Calculated properties

DD-PBE0 on HSE06 geometries predicts that the Ta–La complex (Ta_Hf–La_Hf) in HfO2 (Pca21) (charge +1, spin 1/2, about C1 symmetry, nucleus: O with 3 Hf at 2.03 to 2.15 Å, 4.54 Å from the atom with the most spin) (remark: a lower, rearranged state exists; the electron may be partly the host's own) has an isotropic hyperfine parameter a for ¹⁷O of -2.90 MHz, a ¹⁷O anisotropic hfi parameter (A∥ − a)/2 of -3.82 MHz, a ¹⁷O quadrupole coupling constant of 1.49 MHz and a spin-up minus spin-down electron count in the atom's Voronoi cell of 0.021 electrons. DD-PBE0 on HSE06 geometries predicts that the vacancy–Ga complex (Vac_Al–Ga_Al) in α-Al2O3 (R-3c) (charge -1, spin 1, about C1 symmetry, nucleus: O with 4 Al at 1.86 to 2.01 Å, 2.5 Å from the atom with the most spin) has an isotropic hyperfine parameter a for ¹⁷O of -8.54 MHz, a ¹⁷O anisotropic hfi parameter (A∥ − a)/2 of -7.70 MHz and a spin-up minus spin-down electron count in the atom's Voronoi cell of 0.085 electrons.